1. Hf5 N7 Zr2 (C2/m, monoclinic), at 9 GPa: vdW-DF-cx N(E) within ~0.4 eV of EF 0.286 states/eV per atom
2. AlB3As4 (Imm2), at 4.5 GPa: r2SCAN+D3(BJ) (remark: doubtful: the average over energy may be far from the value at the Fermi level itself, and can even change the other way) N(E) within ~0.4 eV of EF 0.139 states/eV per atom